DFT results

| Formula | Case | Method | Remark | Result |
|---|---|---|---|---|
| Al at the fcc Cu Σ7(111) twist grain boundary | solute at the most compressed Cu site of the GB, 1 atom per 1.16 nm² | r²SCAN | this method missed its lab check | segregation energy ΔE_seg from a bulk Cu substitutional site (negative if bound) 0.01 eV |
| Ta at the coincidence interface of Cu(111) with N-terminated TiN(111) | one solute atom per 0.66 nm², matched at 4:3 surface cells, rotated by 30°, TiN strained by -2.4% and -2.4% | GGA-PBEsol | not checked against measurements; an idealized interface, with no sites tried inside the TiN; the two sides sheared, so it depends on the coverage | E_seg,min (from a bulk Cu substitutional site, negative if bound) -2.68 eV |
| manganese at the coincidence-lattice interface of copper (111) with the tantalum-terminated (0001) face of WC-type TaN | solute in place of Cu, 1.1 Å away from the interface plane, areal density one solute per 0.66 nm², 4:3 cell matching, rotation angle 30°, TaN in-plane strains of -0.6% and -0.6% | r²SCAN | not checked against measurements; an idealized interface, with no sites tried inside the TaN | segregation energy ΔE_seg from a bulk Cu substitutional site (negative if bound) 0.09 eV |